Q: What does MACE-MPA-0 (machine-learned potential) give for ordered HfTaTe0.5Se0.5 (space group Imma) (remark: doubtful: it includes the strain energy of another functional's geometry)?
A: The HfTaSe–HfTaTe mixing energy (P4/nmm endmembers as reference) is -2.241 meV atom⁻¹.